Calculated properties

At the HSE12s level, O-site Cl in Ba2HfFeO6 in Fm-3m, No. 225 (1 in 18) shows a total spin moment ms of the cell of 13 μB and a maximum site-projected spin moment of 4.016 μB. At the AM05 level, Sc-site Pb in SrSc2O4 in Cmcm, No. 63 (1 in 12) (remark: doubtful: the moment doesn't fit the electron count, so bands are partly filled on this k-mesh) shows a total spin moment ms of the cell of 0.778 μB and a maximum site-projected spin moment of 0.189 μB. At the r2SCAN+D3(BJ) level, Se-site Al (site 1 of 2) in ε-InSe in P-6m2, No. 187 (1 in 16) (remark: doubtful: the moment doesn't fit the electron count, so bands are partly filled on this k-mesh) shows a total spin moment ms of the cell of 0.777 μB and a maximum site-projected spin moment of 0.167 μB. At the optPBE-vdW level, Cd25Fe2S27 in R3m (far pair) (remark: doubtful: the moment doesn't fit the electron count, so bands are partly filled on this k-mesh) shows a total spin moment ms of the cell of 8.751 μB and a maximum site-projected spin moment of 3.495 μB. At the BEEF-vdW level, Ti-site Sb (site 1 of 2) in hexagonal BaTiO3 in P6_3/mmc, No. 194 (1 in 6) (remark: doubtful) shows a total spin moment ms of the cell of 0.294 μB and a maximum site-projected spin moment of 0.159 μB. At the WC level, Mo substituting for Cr in CrPO5 in Cc (1 in 4) shows a total spin moment ms of the cell of 3.998 μB and a maximum site-projected spin moment of 1.733 μB. According to HSE06, Ti-site Mn (site 1 of 2) in Zr2Ti4CrN7 in I4/mmm, No. 139 (12.5% Mn) (remark: not the ground state) has a total spin moment ms of the cell of 9.269 μB and a maximum site-projected spin moment of 4.091 μB. According to PBEsol, W substituting for Mg in MgAl2O4 in I41/amd (1 in 4) has a total spin moment ms of the cell of 4 μB and a maximum site-projected spin moment of 2.631 μB. According to PBEsol, neutral Li at an interstitial site in RaSnF6 in R-3, No. 148 (24-atom cell) has a total spin moment ms of the cell of 0.926 μB and a maximum site-projected spin moment of 0.215 μB. At the r2SCAN+rVV10 level, V substituting for Ti in Sc2MnTiO6 in R3 (1 in 4) shows a total spin moment ms of the cell of 21 μB and a maximum site-projected spin moment of 4.199 μB. According to r2SCAN+rVV10, Bi-site Sn in FeBi2HfO6 in P2_1/c, No. 14 (1 in 8) has a total spin moment ms of the cell of 17 μB and a maximum site-projected spin moment of 3.752 μB. At the LDA level, Ag substituting for Zn (next to 4 S) in Zn6S5Se in C222 (1 in 12) (remark: doubtful) shows a total spin moment ms of the cell of 0.132 μB and a maximum site-projected spin moment of 0.024 μB.